Relaxed structures from a DFT study of a Si vacancy near the interface of Al2O3 on 4H-SiC(0001)

They can include metastable forms and reference structures, such as a clean host or a free molecule. Learned potentials proposed many of the starting structures, and made any amorphous part.

A periodic cell (Al100C150H8O162Si149, charge -3, net moment 1 μB), relaxed in HSE06:
569
Lattice="10.6706 11.0892 0 -11.5242 11.0892 0 0.2194 0.2714 24.2736" pbc="T T T"
C -3.358 11.878 0.128
C 7.74 11.878 0.123
C -0.78 3.075 0.222
C -3.794 3.739 0.214
C -4.622 6.648 0.229
C 0.425 8.2 0.208
C -5.522 9.62 0.188
C 5.575 9.62 0.182
C -1.208 14.164 0.228
C -4.221 14.827 0.218
C -7.253 15.52 0.183
C 3.843 15.522 0.179
C -5.049 17.737 0.23
C 0.001 19.29 0.211
C 0.046 0.084 0.291
C -7.677 7.51 0.282
C 3.42 7.509 0.275
C -2.43 8.903 0.258
C -8.52 10.473 0.276
C 2.577 10.471 0.271
C -0.382 11.173 0.289
C -6.36 12.6 0.324
C 4.736 12.6 0.317
C -2.856 19.994 0.256
C 2.204 2.33 0.377
C 1.281 5.229 0.367
C -1.647 5.971 0.43
C 1.778 13.418 0.374
C 0.855 16.318 0.373
C -2.073 17.06 0.431
Si -2.5 2.513 0.799
Si -6.368 6.183 0.777
Si 4.729 6.186 0.781
Si -4.213 8.392 0.803
Si 6.882 8.396 0.805
Si -5.05 11.347 0.815
Si 6.046 11.347 0.817
Si -2.927 13.603 0.802
Si 0.448 1.833 0.892
Si -3.375 5.439 0.912
Si 1.695 7.008 0.872
Si -7.187 9.203 0.912
Si 3.911 9.202 0.912
Si -10.234 9.893 0.892
Si 0.864 9.893 0.888
Si -2.106 10.672 0.865
Si 8.99 10.674 0.864
Si 0.024 12.92 0.893
Si -5.927 14.353 0.857
Si 5.169 14.351 0.852
Si -3.803 16.531 0.913
Si 1.267 18.098 0.876
Si 2.625 4.05 1.011
Si -1.192 7.691 0.997
Si -8.045 12.155 0.992
Si 3.055 12.152 0.992
Si 2.199 15.135 1.01
Si -1.621 18.783 0.996
Si -0.399 4.733 1.061
Si -0.827 15.823 1.064
C -2.501 2.517 2.717
C -6.369 6.22 2.708
C 4.728 6.22 2.708
C -4.198 8.432 2.716
C 6.898 8.434 2.714
C -5.063 11.381 2.728
C 6.034 11.382 2.722
C -2.932 13.605 2.728
C 5.165 14.356 2.743
C 0.483 1.799 2.781
C -3.372 5.465 2.791
C 1.743 6.959 2.768
C -1.222 7.7 2.845
C -7.215 9.201 2.781
C 3.88 9.201 2.774
C -10.191 9.92 2.779
C 0.905 9.922 2.769
C -2.083 10.662 2.757
C 9.015 10.663 2.754
C -8.06 12.143 2.832
C 3.039 12.141 2.828
C 0.057 12.887 2.781
C -5.929 14.355 2.756
C -3.8 16.554 2.79
C 1.316 18.052 2.778
C -1.649 18.791 2.843
C 2.61 4.021 2.852
C -0.386 4.736 2.886
C 2.184 15.108 2.851
C -0.814 15.826 2.889
Si -1.24 1.297 3.404
Si -2.108 4.225 3.441
Si -5.086 4.987 3.396
Si 3.04 5.759 3.428
Si -2.942 7.196 3.414
Si -5.919 7.942 3.364
Si 5.174 7.948 3.375
Si -8.919 8.687 3.417
Si 2.177 8.686 3.419
Si -0.8 9.436 3.426
Si -3.787 10.156 3.383
Si 7.305 10.161 3.392
Si -6.761 10.907 3.419
Si 4.34 10.902 3.437
Si -9.778 11.643 3.425
Si 1.327 11.639 3.429
Si -1.66 12.386 3.401
Si -4.639 13.114 3.372
Si 6.459 13.116 3.37
Si -7.619 13.876 3.443
Si 3.482 13.868 3.445
Si -2.537 15.321 3.442
Si -5.515 16.085 3.4
Si 2.613 16.842 3.422
Si -3.373 18.29 3.413
Si -1.236 20.527 3.428
Si 0.903 3.507 3.47
Si 0.058 6.474 3.47
Si 0.478 14.594 3.469
Si -0.376 17.565 3.47
C 6.456 13.127 5.244
C -1.233 1.297 5.297
C 0.909 3.506 5.338
C -2.092 4.241 5.318
C -5.082 4.995 5.286
C 3.042 5.742 5.314
C 0.056 6.468 5.338
C -2.943 7.207 5.3
C -5.925 7.947 5.268
C 5.169 7.946 5.266
C -8.913 8.685 5.305
C 2.177 8.681 5.28
C -0.803 9.437 5.306
C -3.792 10.16 5.277
C 7.306 10.162 5.273
C -6.775 10.905 5.301
C 4.327 10.9 5.3
C -9.769 11.641 5.308
C 1.331 11.64 5.308
C -1.658 12.387 5.295
C -4.646 13.116 5.276
C -7.627 13.865 5.32
C 3.474 13.861 5.318
C 0.481 14.595 5.337
C -2.523 15.332 5.322
C -5.509 16.084 5.292
C 2.614 16.828 5.308
C -0.374 17.56 5.34
C -3.368 18.294 5.288
C -1.23 20.526 5.308
Si 0.47 1.78 5.943
Si 2.616 4.017 5.946
Si -3.372 5.479 5.927
Si -6.348 6.225 5.926
Si 4.749 6.244 5.944
Si -1.229 7.708 5.933
Si -4.221 8.438 5.918
Si 6.858 8.454 5.923
Si -7.203 9.177 5.923
Si 0.919 9.908 5.945
Si -2.085 10.66 5.921
Si 8.993 10.659 5.935
Si -5.068 11.392 5.915
Si -8.06 12.137 5.928
Si 3.056 12.119 5.944
Si 0.058 12.864 5.941
Si -2.946 13.608 5.93
Si 8.137 13.604 5.941
Si 5.192 14.344 5.931
Si -5.915 14.362 5.925
Si 2.197 15.091 5.941
Si -0.808 15.829 5.95
Si -3.803 16.583 5.936
Si 1.334 18.05 5.948
Si -1.671 18.8 5.941
Si 0.474 21.004 5.937
Si -0.382 4.742 5.952
Si 1.767 6.976 5.964
Si 3.898 9.179 5.993
Si 6.028 11.393 5.973
C 7.006 8.305 7.743
C 6.067 11.499 7.747
C 0.486 1.778 7.821
C 2.616 4.002 7.826
C -0.376 4.738 7.828
C -3.36 5.492 7.804
C 4.746 6.224 7.825
C 1.752 6.929 7.841
C -1.231 7.71 7.806
C -4.226 8.441 7.802
C 3.786 9.128 7.776
C -7.208 9.182 7.814
C 0.898 9.916 7.821
C -2.098 10.664 7.801
C 9.01 10.666 7.812
C -5.08 11.388 7.797
C -8.058 12.136 7.808
C 3.048 12.128 7.812
C 0.056 12.869 7.819
C -2.951 13.605 7.814
C 8.17 13.622 7.822
C -5.913 14.359 7.808
C 5.179 14.375 7.812
C 2.191 15.093 7.82
C -0.807 15.829 7.827
C -3.79 16.57 7.816
C 4.321 17.325 7.81
C 1.338 18.042 7.826
C -1.651 18.802 7.815
C 0.486 20.998 7.817
Si -0.815 3.009 8.431
Si 4.327 4.511 8.44
Si -1.654 5.988 8.441
Si -4.636 6.711 8.447
Si 0.491 8.184 8.447
Si -2.516 8.935 8.433
Si -8.488 10.419 8.449
Si 2.675 10.371 8.441
Si -0.369 11.131 8.427
Si -3.384 11.879 8.435
Si 7.662 11.866 8.429
Si -6.348 12.635 8.421
Si 4.8 12.573 8.411
Si -9.333 13.37 8.444
Si 1.787 13.35 8.441
Si -1.236 14.092 8.433
Si 6.888 14.858 8.448
Si 3.909 15.585 8.43
Si -2.09 17.085 8.447
Si 3.041 18.544 8.448
Si 0.049 19.27 8.449
Si -0.812 22.225 8.434
Si 1.326 5.231 8.462
Si 6.441 6.725 8.486
Si 3.48 7.509 8.45
Si 8.558 8.955 8.465
Si -5.5 9.665 8.453
Si -4.209 14.869 8.452
Si 0.908 16.312 8.453
C -0.817 2.993 10.309
C -1.64 6.006 10.313
C -4.632 6.711 10.33
C 0.487 8.169 10.348
C -2.524 8.943 10.311
C 8.569 8.938 10.342
C -0.373 11.124 10.308
C -3.408 11.872 10.331
C 7.7 11.88 10.342
C -6.346 12.644 10.294
C 4.759 12.644 10.298
C -1.253 14.079 10.312
C -7.194 15.579 10.334
C 3.904 15.587 10.323
C -2.061 17.092 10.321
C 3.031 18.539 10.344
C 0.062 19.256 10.342
C -0.794 22.208 10.318
C 1.326 5.207 10.373
C 3.458 7.451 10.364
C -5.512 9.658 10.359
C -8.484 10.43 10.355
C 2.614 10.425 10.364
C -9.323 13.372 10.354
C 1.774 13.374 10.352
C -4.198 14.885 10.365
C 6.903 14.892 10.371
C 0.908 16.299 10.354
C -5.053 17.791 10.376
C 5.594 9.672 10.719
Si 0.474 1.765 10.889
Si 2.629 4.009 10.938
Si -0.411 4.725 10.94
Si 4.758 6.235 10.946
Si -1.231 7.727 10.948
Si -7.221 9.169 10.946
Si 0.919 9.895 10.939
Si -2.093 10.661 10.894
Si 8.986 10.658 10.9
Si 3.079 12.148 10.935
Si 0.053 12.853 10.889
Si -2.97 13.594 10.886
Si 8.138 13.586 10.881
Si -5.899 14.364 10.907
Si 5.196 14.35 10.902
Si 2.206 15.093 10.93
Si -0.823 15.818 10.935
Si 4.339 17.31 10.93
Si 0.479 20.977 10.942
Si -3.313 5.545 11.025
Si 1.769 6.928 10.961
Si -4.22 8.425 10.988
Si 3.918 9.183 10.981
Si -5.121 11.386 10.97
Si 5.984 11.373 11.008
Si -8.034 12.163 10.952
Si -3.729 16.627 11.04
Si 1.329 18.012 10.954
Si -1.669 18.821 10.955
Si 6.841 8.449 11.071
H 0.508 1.718 12.365
H 4.709 6.166 12.441
H 0.062 12.807 12.367
H 4.306 17.295 12.421
O -0.553 4.644 12.523
O -2.023 10.749 12.531
O 9.1 10.717 12.545
O -0.893 15.737 12.521
O 2.791 4.019 12.625
O 1.829 6.866 12.636
O -1.354 7.906 12.604
O -4.188 8.305 12.589
O -7.351 9.259 12.604
O 0.842 9.712 12.594
O -5.353 11.429 12.602
O -7.886 12.255 12.634
O 3.207 12.262 12.629
O -3.098 13.537 12.552
O 8.052 13.533 12.558
O -5.897 14.287 12.586
O 5.181 14.329 12.58
O 2.358 15.121 12.617
O 1.422 17.965 12.621
O -1.721 18.96 12.621
O 0.473 20.776 12.592
O -3.124 5.74 12.651
O 7.001 8.144 12.653
O 3.612 9.252 12.672
O 5.805 11.681 12.698
O -3.427 16.688 12.686
Al 4.25 10.868 13.447
Al -2.981 7.427 13.528
Al -6.855 10.837 13.461
Al -7.477 14.023 13.536
Al 3.622 14.024 13.524
Al -1.747 4.016 13.647
Al 2.056 8.533 13.624
Al -2.191 15.235 13.608
Al -3.314 18.456 13.586
Al 1.606 19.579 13.649
Al -0.928 9.452 13.656
Al 9.153 12.109 13.749
Al -1.969 12.15 13.735
Al 6.453 13.333 13.656
Al -4.612 13.463 13.748
Al -1.34 20.522 13.664
Al 2.559 5.447 13.901
Al 2.121 16.51 13.911
O -0.739 2.58 14.141
O -1.23 13.729 14.132
O -0.657 11.128 14.43
O 10.485 11.1 14.421
O -3.367 3.723 14.563
O -2.392 8.904 14.603
O -8.363 10.138 14.6
O 2.707 10.192 14.646
O -3.575 12.121 14.595
O 7.575 12.094 14.632
O -6.381 13.06 14.633
O 4.677 13.065 14.647
O -3.789 14.854 14.608
O -2.755 19.952 14.638
O 3.942 4.405 14.722
O 2.887 7.091 14.724
O 3.498 15.5 14.72
O 2.452 18.175 14.719
O 0.492 8.813 14.763
O 0.084 19.883 14.772
Al -10.007 11.01 14.874
Al 1.06 11.028 14.869
O -9.497 12.724 14.924
O 1.543 12.744 14.915
O 1.286 4.535 14.951
O -1.323 5.156 15.049
Al 0.247 13.888 15.045
O 0.836 15.635 14.955
O -1.757 16.323 15.042
Al 0.725 2.782 15.06
O -5.957 10.49 15.145
O 5.139 10.493 15.146
O -3.437 6.806 15.23
O -3.87 17.895 15.268
Al -3.127 5.105 15.673
Al -3.551 16.214 15.728
Al -4.413 11.19 15.775
Al 6.685 11.188 15.786
Al 0.149 5.469 15.953
Al -0.285 16.572 15.969
Al -7.28 9.619 16.064
Al 3.8 9.634 16.06
Al -2.936 8.375 16.199
Al -6.791 12.458 16.227
Al 4.3 12.453 16.233
Al -3.361 19.466 16.223
Al -7.091 15.479 16.409
Al 4.004 15.464 16.399
Al 2.833 7.165 16.47
Al 2.41 18.247 16.472
O -0.131 2.388 16.647
O 0.959 6.889 16.591
Al 0.374 8.623 16.571
O -10.517 10.652 16.634
O 0.564 10.657 16.634
O -0.593 13.488 16.645
O 0.54 17.982 16.61
Al -0.051 19.71 16.59
O -6.567 8.011 16.82
O 4.519 8.016 16.83
O -5.311 15.467 16.778
O 5.782 15.458 16.757
O -8.786 8.876 16.857
O 2.298 8.878 16.864
O -3.731 10.014 16.889
O 7.366 10.007 16.898
O -5.134 12.471 16.895
O 5.959 12.466 16.898
O -7.63 11.119 17.035
O -1.389 8.461 17.145
O 3.468 11.121 17.064
O -7.481 13.856 17.13
O 3.606 13.853 17.132
O -1.812 19.545 17.171
O -2.231 5.048 17.305
O 3.243 5.535 17.263
O -2.631 16.158 17.324
O 2.82 16.622 17.261
Al -0.21 12.026 17.539
Al 0.235 0.932 17.554
O 0.338 4.708 17.628
O -0.081 15.797 17.633
Al -1.067 3.566 17.74
O -3.806 7.449 17.707
Al -4.691 14.035 17.696
Al 6.416 14.036 17.676
O -4.236 18.541 17.727
Al -1.493 14.664 17.76
Al -9.177 10.43 17.865
Al 1.904 10.435 17.865
O -3.011 13.729 18.097
O 8.096 13.707 18.081
Al -5.466 7.784 18.195
Al 5.62 7.784 18.201
Al -2.473 6.454 18.344
Al 1.871 5.165 18.406
O -9.686 12.175 18.386
O 1.391 12.184 18.383
Al 1.452 16.252 18.409
Al -2.887 17.568 18.363
O 9.66 11.233 18.546
O -1.464 11.252 18.532
O 0.573 9.056 18.643
Al -8.253 13.192 18.568
Al 2.836 13.186 18.566
O 0.159 20.15 18.642
Al -3.958 10.315 18.674
Al 7.125 10.306 18.683
O -5.541 9.482 18.889
O 5.545 9.481 18.896
Al -1.201 9.033 18.964
Al -1.62 20.151 18.984
O -0.484 2.636 19.247
O 2.365 3.547 19.195
O 1.941 14.636 19.2
O -0.918 13.739 19.261
O -1.291 7.216 19.405
O -8.39 9.985 19.355
O 2.683 9.999 19.366
Al -2.385 12.563 19.401
Al 8.717 12.551 19.396
O 5.733 14.545 19.358
O -5.371 14.55 19.37
O -1.708 18.323 19.43
O -5.738 6.461 19.514
O 5.356 6.46 19.519
O -6.93 12.276 19.486
O 4.162 12.276 19.491
O -2.896 9.304 19.611
O 8.198 9.307 19.619
O -4.159 11.899 19.551
O 6.944 11.894 19.55
O 1.691 6.424 19.683
Al -6.781 10.467 19.674
Al 4.3 10.466 19.672
O 1.269 17.514 19.685
O -2.975 5.502 19.761
Al 1.778 8.417 19.844
O -3.397 16.602 19.769
Al 1.358 19.503 19.846
Al -4.631 5.11 19.943
Al -5.054 16.208 19.949
Al 1.001 2.838 20.115
Al 0.575 13.927 20.117
Al -5.616 13.142 20.462
Al 5.483 13.14 20.454
O -7.721 8.117 20.622
O 3.378 8.122 20.607
Al -1.677 6.283 20.919
Al -2.098 17.378 20.931
O -0.889 9.694 20.974
O -1.315 20.788 20.968
Al -6.666 6.884 21.063
Al 4.426 6.889 21.068
O -10.016 12.461 21.051
O 1.081 12.459 21.052
O 0.679 4.176 21.2
O -1.919 12.242 21.203
O 9.181 12.243 21.204
O 0.257 15.266 21.205
Al 1.501 5.808 21.428
Al -2.58 9.188 21.414
Al 8.517 9.189 21.419
O -6.585 10.316 21.439
O 4.509 10.317 21.437
Al 1.079 16.896 21.431
O 1.369 9.069 21.532
Al -0.381 11.352 21.5
Al 10.717 11.354 21.503
O 0.944 20.172 21.53
O 3.421 5.467 21.608
O -7.112 13.642 21.616
O 3.987 13.646 21.613
O 2.997 16.557 21.608
O -0.085 6.839 21.726
O -2.821 7.397 21.705
O -0.502 17.932 21.736
O -3.245 18.488 21.718
O -4.653 5.146 21.78
O -4.324 13.428 21.794
O 6.772 13.428 21.788
O -5.077 16.236 21.786
O -5.369 7.87 21.858
O 5.73 7.872 21.855
O -1.855 4.693 22.013
Al -8.069 9.328 22.05
Al 3.026 9.327 22.047
O -3.835 10.354 21.971
O 7.262 10.356 21.971
O -2.278 15.783 22.019
Al -8.551 12.534 22.141
Al 2.551 12.534 22.136
Al -3.272 12.028 22.388
Al 7.823 12.029 22.387
Al -3.444 3.955 22.526
Al -0.015 8.521 22.535
Al -5.35 9.588 22.5
Al 5.746 9.591 22.498
Al -3.869 15.046 22.529
Al -0.436 19.615 22.538
Al -4.211 6.781 22.576
Al -7.589 15.154 22.633
Al 3.509 15.152 22.631
Al -4.64 17.874 22.58
Al -0.261 4.22 22.745
Al -0.683 15.308 22.749
O -8.338 10.963 23.045
O 2.752 10.961 23.039
O -7.56 8.06 23.145
O 3.537 8.05 23.134
O -1.749 9.136 23.133
O -0.056 11.442 23.149
O -2.167 20.234 23.131
O 2.603 2.817 23.194
O 1.224 5.267 23.225
O -11.135 11.438 23.151
O 2.177 13.905 23.191
O 0.8 16.356 23.231
H -6.166 12.867 23.505
H 4.931 12.863 23.497
H -1.375 6.29 23.616
H -1.802 17.378 23.617
